Computed values

hexagonal dinickel germanide [P6₃/mmc, hexagonal] was studied in LDA, where its mean atomic volume equals 11.1 Å³/atom.

cubic Cu₃Ni [Pm3̄m, cubic] was studied in r2SCAN, where its mean atomic volume equals 11.2 Å³/atom.